Computed values

Compound & Space group & Functional & Surface energy σ [J m-2] \\
\hline
MgPtCdGa(0001) surface & P$\bar{3}$m1, trigonal & r2SCAN meta-GGA & 0.98 \\